First-principles data

DFT-LDA run on GaAlO₃ [Cm], Hg atom occupying a Ga lattice site (site 2 of 3), on 1 of 9 sublattice sites (remark: doubtful: it includes the strain energy of another functional's geometry) finished: substitution energy E_sub = 5.17 eV
GFN1-xTB (tight binding) run on ZrS₂ [Fd3̄m] finished: volume = 24.7 Å³ per atom
hybrid DFT (HSE06) run on VMo₃ [Immm], (010)-oriented surface, 6.5 Å thick (remark: doubtful: it includes the strain energy of another functional's geometry) finished: specific surface energy = 3.39 J/m²
MACE-MPA-0 (machine-learned potential) run on ordered Cr₂In₀.₅Al₀.₅C [P6̄m2] (remark: without LO-TO splitting) finished: highest optical phonon frequency at Γ = 495 1/cm